Simulation summary

Crystal; Space group; Theory; Remark; Electron effective mass [m₀]
MnSbO₂I; P2₁/m; AM05+U; "not the ground state; doubtful"; 0.84
MgGeAs₂; Pna2₁; vdW-DF-cx; -; 0.07
Pb₄SSe₂Te; R3m; optB86b-vdW; doubtful; 0.13
Al2SSe2; Imm2; PBEsol+D4; -; 0.36
SrCO3; R3m; optB88-vdW; -; 0.82
MgCdZn₅Se₇ (magnesium cadmium zinc selenide); R3m; r2SCAN+D3(BJ); -; 0.14
Ca₄TeO₃; Pm-3m; MS1; -; 0.50
MgSnF₆ (magnesium tin fluoride); Fm-3m; LAK; -; 0.60
KCsS; P63/mmc; LMBJ; -; 0.41
CsMg₂Zn₂As₃ (cesium magnesium zinc arsenide); Pmmm; PBEsol+D3(BJ); -; 0.29
KHgBiF₆ (potassium mercury bismuth fluoride); P-6; r²SCAN; doubtful; 2.29
Na₂GeSeTe; P2₁/m; GGA-PBEsol; -; 0.25
BaFeSeO₆; P312; GGA-PBEsol; doubtful: the gap is so narrow that the bands may be inverted; 5.13
BiSbSTeSe; Cm; r2SCAN+D3(BJ); -; 0.36
MgZn₃Cl₈ (magnesium zinc chloride); C2; GGA-PBEsol; -; 0.47
CsLiS (cesium lithium sulfide); R-3m; SCAN; -; 0.47
SrCaSc₄O₈ (strontium calcium scandium oxide); F-43m; GGA-PBEsol; -; 0.85
Ba₄YLu₃O₁₀ (barium yttrium lutetium oxide); C2; r²SCAN; -; 0.53
NaBaP (sodium barium phosphide); P-62m; r²SCAN; -; 0.39
Sr₃Al₂MoO₉ (strontium aluminum molybdenum oxide); P-3m1; r2SCAN+D3(BJ)-ATM; doubtful; 1.04
Mg₂ZnC₃N₆; C2/m; r²SCAN; -; 0.95
Ga₇As₆P; I-4m2; r²SCAN; -; 0.06
Sr₂BN₂Cl; R-3m; r²SCAN; -; 0.43
ScPdAs; F-43m; vdW-DF-cx; doubtful; 1.10
CsScCdF6; P312; GAM; -; 0.65
CsRbLi2S2; P4mm; LDA; -; 0.61
Hf₂CN₄; P-3m1; r²SCAN; -; 0.91
Pb₃Ge₃S₂Se₂Te₂; Cm; SG4; doubtful; 0.17
InGeSbS; P3m1; r2SCAN+rVV10; -; 0.16
GeCdZn₅Se₇; R3m; GGA-PBEsol; -; 0.16
Si₂STe₃; Cm; r2SCAN+rVV10; -; 0.52
Tl4Au4Se2TeS; Imm2; r²SCAN; -; 0.34